DFT results

1. a free-standing (011) film of 8 cation layers cut from monoclinic (P21/c) ZrO2, at -3% biaxial strain, bare: one-shot HSE06 on r²SCAN+rVV10 orbitals and geometries (remark: not checked against measurements; the k-mesh can miss a band edge) ionisation energy I (mean of top and bottom faces) 8.00 eV, mean of the top- and bottom-surface EAs 2.53 eV, calculated band gap E$_g$ (counting any surface states) 5.47 eV
2. freestanding (001)-oriented tetragonal Hf$_{0.5}$Zr$_{0.5}$O$_2$ (P42/nmc) thin film with a thickness of 6 cation layers, indexing basis (a, b, c) = (3.6, 3.6, 5.2) Å, interleaved Hf and Zr planes, 1×2 surface mesh, both faces bare: one-shot HSE06 on r²SCAN+rVV10 orbitals and geometries (remark: not checked against measurements; it may have no barrier to the lower form; only metastable; the k-mesh can miss a band edge) ionisation energy I (mean of top and bottom faces) 8.39 eV, mean of the top- and bottom-surface EAs 3.08 eV, calculated band gap E$_g$ (counting any surface states) 5.31 eV
3. a free-standing (001) film of 12 cation layers cut from tetragonal (P42/nmc) HfO2, indexed on a 3.6 × 3.6 × 5.2 Å cell, bare: one-shot HSE06 on r²SCAN+rVV10 orbitals and geometries (remark: this method missed its lab check; the k-mesh can miss a band edge) IP (bulk VBM, average of both sides) 9.11 eV